Calculated properties

At the r²SCAN level, Ta$_{3}$Cr$_{5}$ (Cmmm, No. 65) (+1.5% [010] uniaxial strain) shows a unit-cell parameter a of 6.041 Å, a unit-cell edge length b of 8.727 Å, a cell parameter along the c axis of 4.211 Å, a D$_{calc}$ of 12.01 g/cm³, a mean NN distance of 2.583 Å and a smallest first-neighbour distance of chromium of 2.558 Å.
At the r²SCAN level, 1T-HfTe$_{2}$ (-3.6% (0001) biaxial strain) shows a density of states within about 0.2 eV of the Fermi energy of 0.258 states/eV per atom and a mean Fermi speed of 5.311 10⁵ m/s.
At the r²SCAN level, LaYTa2O8 (C2) (+2% biaxial strain in the (001) plane) shows a volume per atom of 13.3 Å3/atom.
According to r²SCAN, In$_{2}$ZnTe$_{2}$ (P2$_{1}$/m, No. 11) has a volume per atom of 29.1 Å3/atom.
At the r²SCAN level, Lu5Ru4In (P4/mmm) shows a ΔE$_{f}$ of -0.53 eV atom⁻¹.
At the r²SCAN level, MgLa2ZrO6 (R-3) (+1.5% biaxial strain in the (0001) plane) shows a theoretical direct band gap of 4.632 eV.
At the GGA-PBEsol level, LaLuO$_{3}$ (Imma, No. 74) shows a conduction-band effective mass of 0.77 m_0.
According to r²SCAN, WTa2Al8 (C2/m) has a mean bond length between the Ta site and its 11 nearest neighbours of 2.797 Å.